DFT results

Formula  Symmetry  System  Functional  Remark  Result
Ta5Mo4  P-3m1  V substituting for Ta (site 3 of 3), 1 in 20  r²SCAN  -  average DOS within approximately ±0.4 eV of the Fermi level 0.796 states/eV per atom
Ni3N  P6322  (11-20) surface, 6.8 Å film  r²SCAN  -  E_surf 2.01 J/m²
Sc3GeTe2  C2/c  (010) surface, 18.1 Å film  GGA-PBEsol  -  WF 3.70 eV
ordered Mg0.2Zn0.8O  No. 71  (010) facet, 4.3 Å film  HISS  -  E_vac − E_VBM 6.32 eV
Pb2HfTiO6  No. 8  -  r2SCAN+rVV10  -  theoretical widest DOS gap near the Fermi level EF 3.115 eV; theoretical HOMO-LUMO energy gap ΔEHL 3.115 eV
K5PtAgO2  No. 123  -  r²SCAN  -  a-axis length 5.324 Å; c 9.196 Å; crystallographic density Dx 3.379 g/cm3; mean nearest-neighbour distance 2.570 Å; mean nearest-neighbour (NN) distance of platinum for a coordination number of 2 2.050 Å
ordered Ta0.5Nb0.5Au  No. 35  -  PET-OMat-S (machine-learned potential)  -  lowest zone-centre optic mode frequency (negative when imaginary) 35.94 1/cm
Ti4CoPd  P4/mmm  neutral Ti vacancy (14-fold site), 24-atom cell  r²SCAN  -  average DOS within approximately ±0.4 eV of the Fermi level 0.760 states/eV per atom; spin polarization around the Fermi energy 11.27 %; net spin magnetisation per cell 5.172 μ_B; largest local magnetic moment (spin contribution) 1.329 μ_B
Cu4SnSiSe2Te4  No. 8  -  r²SCAN  -  mean nearest-neighbour (NN) distance of silicon for a coordination number of 4 2.455 Å; mean nearest-neighbour (NN) distance of tin for a coordination number of 4 2.724 Å
Zr2Ir6B  No. 225  (111) facet, 13.9 Å film  MACE-MPA-0 (machine-learned potential)  -  E_surf 2.36 J/m²
Ta8Rh  No. 139  (110) facet, 13.6 Å film  GGA-PBEsol  -  WF 4.87 eV
BaFeO3  No. 221  substitutional rubidium impurity at the barium site, 1 in 7  HSE06  -  average DOS within approximately ±0.4 eV of the Fermi level 0.095 states/eV per atom; spin polarization around the Fermi energy 88.65 %; net spin magnetisation per cell 27 μ_B; largest local magnetic moment (spin contribution) 3.660 μ_B
Ta8CuN9  No. 160  middle pair  HISS  -  average DOS within approximately ±0.4 eV of the Fermi level 0.181 states/eV per atom
Ga2Al5P7  No. 160  -  GGA-PBEsol  -  theoretical widest DOS gap near the Fermi level EF 1.378 eV; theoretical HOMO-LUMO energy gap ΔEHL 1.378 eV
RuI3  P-31m  sheet, 2 layers  r²SCAN  -  magnetic moment 0.25 μB/atom
MgHf5N6  No. 12  (010) facet, 14.2 Å film  BEEF-vdW  -  WF 3.70 eV
Zr3GeO8  No. 121  substitutional selenium impurity at the germanium site, 1 in 4  r²SCAN  -  ΔE_sub 5.12 eV
SrGeN2  No. 14  (001) facet, 13.1 Å film  r2SCAN+SOC  doubtful: it includes the strain energy of another functional's geometry  E_surf 1.28 J/m²
MnPt2Al  P4/mmm  -  r²SCAN  not the ground state  formation energy per atom -0.92 eV atom⁻¹
Ag2V3S6Se  No. 189  (10-10) facet, 14.1 Å film  MS-PBEl  -  average DOS within approximately ±0.2 eV of the Fermi level 0.261 states/eV per atom
Hf5NbRh4  No. 123  -  r²SCAN  -  theoretical electronic band gap 0.00 eV
HfZr2S6  P-31m  -  rev-vdW-DF2  -  theoretical electronic band gap 0.78 eV
Mg2CdHgTe4  P3m1  Ga substituting for Hg, 1 in 4  GGA-PBEsol  doubtful: the moment doesn't fit the electron count, so bands are partly filled on this k-mesh  net spin magnetisation per cell 0.601 μ_B; largest local magnetic moment (spin contribution) 0.112 μ_B
Sr3Ga3Al2  No. 11  -  GGA-PBEsol  -  average DOS within approximately ±0.4 eV of the Fermi level 0.395 states/eV per atom
TaW2SnS8  -  neutral sulfur vacancy (next to 2 Sn and 1 W) in a sheet, 36-atom cell, from the pure elements  MACE-MPA-0 (machine-learned potential)  -  ΔEf 0.69 eV
Ag2Pd3Sn  C2/m  (010) surface, 6.2 Å film  GGA-PBEsol  -  average DOS within approximately ±0.2 eV of the Fermi level 0.438 states/eV per atom
L10 VPt  -  (101) facet, 15.4 Å film  r²SCAN  -  WF 5.05 eV
Zn3Cd3SeSTe4  No. 8  -  r²SCAN  -  me* 0.11 m0
Mg2HfPt3  No. 164  (10-10) facet, 11.8 Å film  HSE06  -  average DOS within approximately ±0.2 eV of the Fermi level 0.395 states/eV per atom
Mg3MoO6  No. 146  neutral magnesium vacancy (site 3 of 3), 70-atom cell  GGA-PBEsol  -  net spin magnetisation per cell 2 μ_B; largest local magnetic moment (spin contribution) 0.204 μ_B
BaNi3  No. 194  (11-20) facet, 10.2 Å film  HSE06  -  average DOS within approximately ±0.2 eV of the Fermi level 0.438 states/eV per atom
Au2AgIn2Sn  No. 115  -  HSE06  -  average volume per atom 23.3 Å^3/atom